r2SCAN molecular dynamics run on bare Pt(111), one impact of a neutral 6.8 eV Xe atom, incident at 30° from the normal, on a line that passes 1.38 Å from Pt at the top and 1.69 Å from Pt at the top, slab at 0 K, depths below the host's highest atom, negative above it (remark: one trajectory, not a mean) finished: kinetic energy of the slab (at 1.3 fs) = 0.00 eV, kinetic energy of the slab (at 24 fs) = 0.00 eV, kinetic energy of the slab (at 44.4 fs) = 0.00 eV, kinetic energy of the slab (at 65 fs) = 0.00 eV, kinetic energy of the slab (at 86.4 fs) = 0.05 eV, kinetic energy of the slab (at 112.7 fs) = 0.99 eV
r2SCAN molecular dynamics run on uncovered W(100) substrate, one impact of a neutral 8 eV He atom, incident along the normal, on a line that passes 0.35 Å from W 1.5 Å below the top and 1.87 Å from W 3.1 Å below the top, slab at 0 K, depths below the host's highest atom, negative above it (remark: one trajectory, not a mean) finished: kinetic energy of the slab (at 0.7 fs) = 0.00 eV, kinetic energy of the slab (at 4 fs) = 0.00 eV, kinetic energy of the slab (at 7.5 fs) = 0.00 eV, kinetic energy of the slab (at 11.1 fs) = 0.00 eV, kinetic energy of the slab (at 15.2 fs) = 0.02 eV, kinetic energy of the slab (at 20 fs) = 0.14 eV
r2SCAN molecular dynamics run on clean Si(100)-p(2×2) with buckled dimers, one impact of a neutral 25 eV Ar atom, perpendicular impact on a slab at 0 K, lateral offsets of 1.79 Å from an uppermost Si and 0.84 Å from Si lying 1.4 Å below the top, depth positive below the highest host atom (remark: one trajectory, not a mean) finished: kinetic energy of the slab (at 1.2 fs) = 0.00 eV, kinetic energy of the slab (at 7.1 fs) = 0.00 eV, kinetic energy of the slab (at 13 fs) = 0.01 eV, kinetic energy of the slab (at 19.1 fs) = 0.08 eV, kinetic energy of the slab (at 25.4 fs) = 0.46 eV, kinetic energy of the slab (at 32.3 fs) = 1.67 eV